At the PBE+D3(BJ) level, a 2D slab of orthorhombic Mo1 Se4 W1 [Pmma] (2 layers) shows a CBM depth below vacuum of 3.87 eV. At the r2SCAN+rVV10 level, a 2D slab of 2H-molybdenum ditelluride (1 layer) shows an effective mass of electrons of 0.52 m₀. At the hybrid DFT (HSE06) level, Bi substituting for Se (site 4 of 5) in a sheet of Sn3SSe5 (1 in 15) (remark: doubtful) shows a CBM depth below vacuum of 5.30 eV. At the DFT (LDA) level, the point defect Ag$_{\mathrm{Cd}}$ in rhombohedral Al2 Cd1 O3 S1 [R$\bar{3}$m] (1 in 4) (remark: doubtful: it includes the strain energy of another functional's geometry) shows a ΔE$_{sub}$ of 2.20 eV. At the DFT (r2SCAN) level, orthorhombic Cd3 N4 W1 [Pmn2$_1$] (remark: doubtful) shows a hole conductivity effective mass (directional harmonic mean) of 1.315 m₀. At the DFT-PBEsol level, a neutral P-on-In antisite (site 2 of 3) in In7PAs6 [R3] (28-atom cell) shows a theoretical highest occupied to lowest unoccupied eigenvalue gap of 0.000 eV. According to DFT (LDA), the neutral point defect V$_{\mathrm{Cr}}$ in rhombohedral chromium tribromide (32-atom cell) has a total spin moment m$_s$ of the cell of 18 μ_B and a maximum site-projected spin moment of 3.128 μ_B. At the DFT (LDA) level, the (0001) surface of ilmenite-type MgGeO3 [R-3] (18.6 Å film) (remark: doubtful: it includes the strain energy of another functional's geometry) shows an E$_{surf}$ of 1.31 J/m2. According to DFT-PBE, a (110)-oriented surface of tetragonal Ge1 Si1 W1 [I4mm] (9.3 Å film) has an E$_{surf}$ of 1.92 J/m2. At the DFT (LDA) level, the (11-20) surface of AlGaO3 [R3c] (9.7 Å film) shows an E$_{surf}$ of 2.06 J/m2. According to DFT-PBEsol, the point defect N$_{\mathrm{O}}$ (next to 1 Si and 2 Sn) in orthorhombic O8 Si1 Sn3 [Cmmm] (1 in 16) has a theoretical largest gap near E$_F$ of 1.005 eV and a theoretical highest occupied to lowest unoccupied eigenvalue gap of 1.005 eV. At the PBEsol+D3(BJ) level, a sheet of SnGeS2Se2 [C2/m] (1 layer) shows a CBM depth below vacuum of 5.51 eV.